DFT results

- cubic BAs, B_As^× defect, As-rich case, periodic cell with 32 atoms: DFT-LDA (remark: doubtful: it includes the strain energy of another functional's geometry) formation energy 2.86 eV
- Hf3CN2 [P-3m1, No. 164], Pb_Hf defect (site 2 of 3), 5.56% Pb doping: r²SCAN lattice parameter a 3.247 Å, unit-cell edge length c 15.93 Å, average distance from the impurity site to the 6 nearest atoms 2.491 Å, volume change per atom 2.521 %